1. fcc Mo: PW91 (remark: doubtful: the cell is unstable against strain in DFT) elastic modulus C11 113.3 GPa, elastic modulus C12 309.0 GPa, elastic modulus C44 -21.14 GPa
2. In2LiSn (No. 225): PBEsol (remark: doubtful: the cell is unstable against strain in DFT) elastic modulus C11 26.47 GPa, elastic modulus C12 46.27 GPa, elastic modulus C44 2.92 GPa